First-principles data

amorphous ternary oxide containing indium and zinc in a mole ratio of 1 to 3, O atom (neighbours Zn at 1.90 Å (which has 3 O), Zn at 1.96 Å (4 O), Zn at 1.97 Å (4 O), Zn at 2.19 Å (5 O); 3.84 Å from the defect) at an O vacancy holding one H (charge 0; as H on metal; the missing O was bonded to 2 In and 2 Zn; nearest metals Zn at 2.0 Å, In at 2.1 Å, In at 2.4 Å, Zn at 3.0 Å and Zn at 3.1 Å) by HSE06 on r2SCAN geometries (remark: a learned potential made the glass; this form is never the stable one in HSE06) → s contribution to the local spin moment in the PAW sphere 0.004 electrons, p contribution to the atom's net spin in its projector augmented-wave (PAW) sphere 0.057 electrons
amorphous ternary oxide containing indium and gallium in a mole ratio of 1 to 5, In atom (neighbours O at 2.13, 2.13, 2.18, 2.20, 2.21 and 2.64 Å; nearest metal Ga at 3.04 Å), defect-free, quenched sample 2 by r2SCAN ΔSCF (remark: not checked against measurements; a learned potential made the glass) → In 3d core-level binding energy shift relative to the In average in the defect-free film 0.38 eV
clean tungsten (110) surface, reaction SiMe3(NHSiMe3) → hmds* + H* (by N-H scission; SiMe3(NHSiMe3) = hexamethyldisilazane), 1.13 nm² cell by RPBE//r2SCAN+rVV10 (remark: r2SCAN+rVV10 missed its lab check on barriers) → activation barrier from the adsorbed state 0.85 eV, transition-state energy referenced to the reactants at infinite separation 1.92 eV
gas-phase reaction Ru(thd)3 → Ru(thd)2 + thd, thd: 2,2,6,6-tetramethyl-3,5-heptanedionato by a collision-limit estimate on ωB97M(2)//PBE0-D3(BJ) (remark: not checked against measurements) → upper bound on log10(k∞/s⁻¹) at 200 °C -18.6, upper bound on log10(k∞/s⁻¹) at 300 °C -11.4, upper bound on log10(k∞/s⁻¹) at 400 °C -6.3
interstitial H atom near the interface of a HfO2 layer on Si(001), 7.9 Å into the Si from interface 2, the lower (001) face of Si against HfO2, bonded to 2 Si at charge +1, bonded to 1 Si at charge -1 by TASK (remark: one site in one model; its depth differs with its charge; the same calculation in HSE06 missed its lab check) → +1/-1 CTL with respect to the VBM of Si 0.65 eV
bare monoclinic HfO2(-111), C atom (in C9H24HfN3; bonded to 3 H and N; C-N 1.48 Å; one of 2 alike) of the adsorbed product of the step Hf(NEtMe)4 → Hf(NEtMe)3* + NEtMe*, coverage 0.76 per nm² by HSE06 ΔSCF on r2SCAN+rVV10 geometries (remark: its lab check passed, but had no case like this; the product may have lower forms) → E_B(C 1s) (adsorbate-free surface E_vac = 0, calibrated to one experimental line) 290.78 eV
the reaction IrCl2* → IrCl* + Cl* on Ir(111) by harmonic transition-state theory on r2SCAN+rVV10//rev-vdW-DF2 (remark: the same calculation in rev-vdW-DF2 missed its lab check on barriers; a bond is so stretched that an adsorbate may be little more than its pieces) → log10 of the rate constant of the forward reaction in s⁻¹ at 200 °C 9.7, log10 of the rate constant of the forward reaction in s⁻¹ at 300 °C 10.2, log10 of the rate constant of the forward reaction in s⁻¹ at 400 °C 10.6
Sc-Zn compound ScZn12 [I4/mmm] by optB88-vdW//rev-vdW-DF2 (remark: not checked against measurements) → Δ_fG at T = 200 °C within the harmonic approximation -0.117 eV/atom, Δ_fG at T = 300 °C within the harmonic approximation -0.115 eV/atom, Δ_fG at T = 400 °C within the harmonic approximation -0.113 eV/atom
BaZnSn [P63/mmc], r2SCAN structure by r²SCAN → average Fermi velocity 4.83 ×10⁵ m/s
the aqueous equilibrium C2H6O2 ⇌ C2H5O2⁻ + H⁺, ligand, in any protonation state: ethylene glycol by ωB97M-V/SMD//B3LYP-D4 with 12 explicit outer waters (remark: the method's mean absolute error on like measurements is 1.1 log units) → acid dissociation constant (pKa) at 25 °C 13.1, standard reaction free energy ΔG° at 25 °C 74.6 kJ mol⁻¹
B-niobium pentoxide [C2/c], Si_O defect, on the 8f site with 2 Nb neighbours at a mean 1.94 Å by r²SCAN → QTAIM charge of the Si atom with the defect in the +6 charge state 3.34 e, QTAIM charge of the Si atom with the defect in the +4 charge state 2.78 e
amorphous MoO3, OH coverage 4.1 nm⁻² (native MoOx model), reaction [C2H3O2]* + Ru(tmm)(CO)3 → [C2H3O2]Ru(tmm)(CO)2* + CO (Ru(tmm)(CO)3 = tricarbonyl(trimethylenemethane)ruthenium) at a full inhibitor layer of acetic acid (bound by AcOH + OH* → C2H3O2* + H2O; 4.1 per nm²), less one molecule per cell,, 1.46 nm² cell by r2SCAN+rVV10 (remark: an unconfirmed saddle; one patch of a glass that a learned potential made; the reference layer relaxed to a lower form) → Ru–O distance between the reacting atoms in the transition state 2.67 Å, Ru–C distance between the reacting atoms in the transition state 2.80 Å
gas-phase dissociative ionization e⁻ + CuCp(PH3) → CuCp⁺ + PH3 + 2 e⁻ by r2SCAN-D4//ωB97X-D3(BJ) (remark: not checked against measurements) → reaction threshold energy from thermochemistry at 0 K 9.52 eV
interstitial H near the interface of monoclinic HfO2(001) on amorphous SiO2, 1.6 Å into the amorphous SiO2 from interface 1, bonded to 1 O at charge +1, bonded to 1 Si at charge -1 by HISS (remark: one site in one model; includes a wider rearrangement of the stack; the H stays a proton, with its electrons on the stack's own atoms; the same calculation in HSE06 missed its lab check) → disproportionation energy U_eff for 2 D^q → D^(q+1) + D^(q−1), q = 0 -2.35 eV
a shorted capacitor of wurtzite ZnO (0001) between Ta-ended TaN(111) electrodes, 8 cation planes thick, rock-salt TaN strained to fit the film, single domain, planes counted from the interface that the polarization points away from by r2SCAN+rVV10 (remark: not checked against measurements; an interface reacted) → layer-resolved out-of-plane cation–anion polar shift (cation layer 7) 0.73 Å, layer-resolved out-of-plane cation–anion polar shift (cation layer 8) -2.05 Å
dissociative electron capture by gaseous NbF5(NH3) to form atomic fluorine and NbF4(NH3)⁻ (a loose cluster of fragments) by ωB97M-V//ωB97X-D3(BJ) (remark: not checked against measurements) → reaction threshold energy from thermochemistry at 0 K 4.53 eV